DFT results

Compound	Space group	Functional	Result	expt.
InAlO<sub>3</sub> (indium aluminum oxide)	R3c, #161	DFT-r2SCAN	ρ<sub>calc</sub> 6.20 g/cm3; cohesive energy (E<sub>coh</sub>) 5.42 eV/atom	-
CaHf<sub>3</sub>N<sub>4</sub> (calcium hafnium nitride)	Pmmm, #47	r2SCAN+rVV10	ρ<sub>calc</sub> 10.95 g/cm3; cohesive energy (E<sub>coh</sub>) 7.13 eV/atom; total DOS at the Fermi energy 0.185 per eV per atom	-
copper dinitrate	Cmc2<sub>1</sub>, #36	r2SCAN+U+rVV10	formation energy per atom -0.5 eV/atom	Cu(NO3)2 (phase not stated): formation enthalpy = -303 kJ/mol (298 K)
chalcostibite-type copper antimony diselenide	-	r2SCAN+D4	V/N 24 Å³/atom	-